Calculated properties

We ran r²SCAN ΔSCF on r²SCAN+rVV10 geometries on a C atom (in C6H5S; bonded to H and 2 C, and to 2 W of the surface) of reacted PhSH (split into C6H5S (on W) and H (on W)) on clean W(110) (surface coverage 0.88 nm⁻²) (remark: not checked against measurements; other products may be lower) and found that its core-level C 1s binding-energy shift (relative to C bonded to H and 2 C in gaseous PhSH, 1.39 and 1.39 Å from its heavy neighbours, after adding the adsorbate-free surface's work function) is -0.56 eV, its initial-state part of the C 1s shift (relative to C bonded to H and 2 C in gaseous PhSH, 1.39 and 1.39 Å from its heavy neighbours, after adding the adsorbate-free surface's work function) is 2.23 eV and its final-state (screening) part of the C 1s shift (relative to C bonded to H and 2 C in gaseous PhSH, 1.39 and 1.39 Å from its heavy neighbours, after adding the adsorbate-free surface's work function) is -2.79 eV.
When a C atom (in C2HO3Ru; bonded to O and Ru; one of 2 alike) of the adsorbed product of the step O-Ru(C5H5)(CO)2* + H2O → O-Ru(OH)(CO)2* + CpH (earlier: RuCpEt(CO)2 binds at O-H and loses Et as C2H6) on α-cristobalite SiO2(101) with 4.9 single silanols per nm² (coverage 0.61 per nm²) is calculated with HSE06 ΔSCF on r²SCAN+rVV10 geometries (remark: not checked against measurements; the product may have lower forms; less sure, as electrons probably drifted into a level that the hole pulls down), the core-level C 1s binding-energy shift (relative to C bonded to O and Ru in gaseous RuCpEt(CO)2) is 1.53 eV.
We ran r²SCAN ΔSCF on r²SCAN+rVV10 geometries on a C atom (in C9H15Pt; bonded to 3 H and Pt; C-Pt 2.05 Å) of the adsorbed product of the step Pt(MeCp)Me3 → C9H15Pt* + H* (Pt(MeCp)Me3 dissociates at a C-H bond of the ring's methyl) on clean Ir(111) (surface coverage 0.98 nm⁻²) (remark: not checked against measurements; the product may have lower forms; a charge-transfer final state, so the main line may lie higher) and found that its C 1s core-electron binding energy shift ΔCEBE relative to C with 3 H and Pt as bonded neighbours in Pt(MeCp)Me3 vapour, after adding the work function of the surface without the adsorbate is 0.35 eV and its final-state (screening) part of the C 1s shift (relative to C bonded to 3 H and Pt in gaseous Pt(MeCp)Me3, after adding the adsorbate-free surface's work function) is -1.90 eV.
When a C atom (bonded to H and C, and to 2 Rh of the surface; one of 2 alike) of intact adsorbed C2H2 on clean Rh(111) (surface coverage 1.01 nm⁻²) is calculated with RPBE ΔSCF on r²SCAN+rVV10 geometries (remark: not checked against measurements), the vacuum-referenced C 1s binding-energy shift ΔE_b (adsorbate-free work function φ added) from C attached to H and C in gaseous C2H2 is -2.80 eV.
We ran PBEsol ΔSCF on r²SCAN+rVV10 geometries on a C atom (in C7H9; bonded to H and 2 C, and to Ru of the surface; C-C 1.46 Å, C-surface Ru 2.15 Å) of the adsorbed product of the step Ru(EtCp)2 → Ru(EtCp)* + EtCp* on O(2×2)/Ru(0001) surface with hcp-site O at 1/4 ML coverage (surface coverage 0.99 nm⁻²) (remark: not checked against measurements; the product may have lower forms) and found that its C 1s binding energy shift relative to C bonded to H, 2 C and Ru in gas-phase Ru(EtCp)2 (1.43, 1.43 and 2.18 Å from its heavy neighbors), with the adsorbate-free surface's work function added is -0.78 eV.
When a C atom (in CH3; bonded to 3 H, and to Si of the surface; one of 2 alike) of reacted AlMe3 (split into CH3Al (on Co and Si) and 2 × CH3 (on Si)) on clean Si-Co-Si trilayer-terminated CoSi2(111) (surface coverage 0.91 nm⁻²) is calculated with RPBE ΔSCF on r²SCAN+rVV10 geometries (remark: not checked against measurements; other products may be lower), the shift in C 1s binding energy from that of C bonded to 3 H and Al in gaseous trimethylaluminum (TMA), after adding the surface's pre-adsorption work function is -0.96 eV.
When a C atom (in C5H8O2; bonded to 3 H and C; one of 2 alike) of reacted acetylacetone (enol) (inserted into a surface Si-Si bond) on (2×1)-reconstructed Si(100) surface with one Si–NH2 and one Si–H per dimer, all Si–NH2 on the same side of the row (surface coverage 0.85 nm⁻²) is calculated with r²SCAN ΔSCF on r²SCAN+rVV10 geometries (remark: not checked against measurements; other products may be lower), the C 1s CLS (zero at C attached to 3 H and C in gas-phase acacH, with a heavy-atom bond length of 1.49 Å) is -1.79 eV, the initial-state part of the C 1s shift (relative to C bonded to 3 H and C in gaseous Hacac, 1.49 Å from its heavy neighbour) is -0.49 eV and the final-state (screening) part of the C 1s shift (relative to C bonded to 3 H and C in gaseous Hacac, 1.49 Å from its heavy neighbour) is -1.30 eV.
We ran HSE06 ΔSCF on r²SCAN+rVV10 geometries on a C atom (in C5H16NSi, which has no bond to the surface; bonded to 3 H and Si; C-Si 1.85 Å; one of 2 alike) of reacted SiMe3(NMe2) (turned into C5H16NSi (with H from the slab, with no bond to the surface)) on hydroxylated anatase TiO2(001) slab with 4.7 terminally bound OH per nm² of surface (surface coverage 0.78 nm⁻²) (remark: not checked against measurements; the real surface's full reconstruction is left out; other products may be lower) and found that its C 1s BE shift referenced to C attached to 3 H and one Si in TMSDMA vapor is 0.66 eV.
We ran RPBE ΔSCF on r²SCAN+rVV10 geometries on a C atom (in C4H10AlO; bonded to 3 H and Al) of reacted AlMe2(OiPr) (split into C4H10AlO (on Mo and O) and CH3 (on Mo)) on O(2×1)/Mo(110) with threefold-hollow adsorption at θ_O = 0.5 (surface coverage 0.89 nm⁻²) (remark: not checked against measurements; other products may be lower; the hole is probably overscreened in this small cell) and found that its ΔE_B(C 1s) relative to C bonded to 3 H and Al in AlMe2(OiPr)(g), after adding the adsorbate-free surface's work function Φ is -0.19 eV.
When a complex of substitutional C on the Al site and substitutional Ge on the Al site (C_Al–Ge_Al) in alpha-Al2O3 (charge +2, atom: C with 3 O at 1.30 Å, part of the defect) is calculated with HSE06 ΔSCF on r²SCAN geometries (remark: such values missed their lab check), the C 1s core-level shift with respect to C_Al in the +1 charge state is 0.30 eV.
When a C atom (in C3H9Si; bonded to 3 H and Si, and to Al of the surface) of the adsorbed product of the step SiMe3(NMe2) → SiMe3* + NMe2* on bare AlN(10-10) (coverage 1.08 per nm²) is calculated with HSE06 ΔSCF on r²SCAN+rVV10 geometries (remark: not checked against measurements; the product may have lower forms), the C 1s BE shift referenced to C attached to 3 H and one Si in TMSDMA vapor is -0.02 eV.
We ran PBEsol ΔSCF on r²SCAN+rVV10 geometries on a C atom (bonded to 3 H and C; one of 2 alike) of intact adsorbed iPrOH on bare amorphous InGaZnO4 (coverage 0.86 per nm²) (remark: not checked against measurements; one small patch, and a learned potential made the glass) and found that its core-level C 1s binding-energy shift (relative to C bonded to 3 H and C in gaseous iPrOH) is -0.22 eV.
When a C atom (in C2H7HfO3; bonded to 3 H and O; one of 2 alike) of the adsorbed product of the step O-Hf(OMe)3* + H2O → O-Hf(OH)(OMe)2* + MeOH (earlier: Hf(OMe)4 monomer binds at O-H and loses OMe as MeOH) on hydroxylated monoclinic HfO2(-111), with 2.3 terminal OH and 2.3 bridging OH per nm² (coverage 0.76 per nm²) is calculated with PBEsol ΔSCF on r²SCAN+rVV10 geometries (remark: not checked against measurements; the product may have lower forms), the C 1s BE shift referenced to C with 3 H and one O as bonded neighbours in Hf(OMe)4 vapour is -0.78 eV.
We ran r²SCAN ΔSCF on a complex of substitutional B on the Si site and an O interstitial (B_Si–O_i) in 4H-CSi (4H polytype, charge -1, on the Si site with 4 C at 1.89 to 1.90 Å, atom: C with 1 O at 1.42 Å and 3 Si at 1.85 to 1.86 Å, 1.4 Å from the defect) (remark: such values missed their lab check) and found that its C 1s binding energy shift with respect to the corresponding site in the pristine bulk is 0.55 eV, its C 1s BE shift referenced to the mean over C sites in the pristine host is 0.58 eV, its initial-state contribution to the C 1s core-level shift relative to the same site in the perfect crystal is 0.38 eV and its core-hole screening component of the carbon 1s XPS chemical shift vs. the same crystallographic site in the defect-free crystal is 0.17 eV.
When a C atom (in C12H13Ru; bonded to H and 2 C, and to 2 Ru of the surface) of reacted (benzene)(1,3-cyclohexadiene)ruthenium (split into C12H13Ru (on Al and Ru) and H (on Ru)) on bare RuAl(110) (coverage 1.00 per nm²) is calculated with PBEsol ΔSCF on r²SCAN+rVV10 geometries (remark: not checked against measurements; other products may be lower), the core-level C 1s binding-energy shift (relative to C bonded to H, 2 C and Ru in gaseous Ru(C6H6)(chd), 1.41, 1.42 and 2.21 Å from its heavy neighbours, after adding the adsorbate-free surface's work function) is -0.83 eV.
We ran r²SCAN ΔSCF on r²SCAN+rVV10 geometries on a C atom (bonded to H, 2 C and Hf; one of 5 alike) of intact adsorbed HfCp(NMe2)3 on clean (100)-oriented TiN surface (surface coverage 0.86 nm⁻²) (remark: not checked against measurements; the hole is probably overscreened in this small cell; a charge-transfer final state, so the main line may lie higher) and found that its core-level C 1s binding-energy shift (relative to C bonded to H, 2 C and Hf in gaseous HfCp(NMe2)3, after adding the adsorbate-free surface's work function) is -1.64 eV and its final-state (screening) part of the C 1s shift (relative to C bonded to H, 2 C and Hf in gaseous HfCp(NMe2)3, after adding the adsorbate-free surface's work function) is -1.83 eV.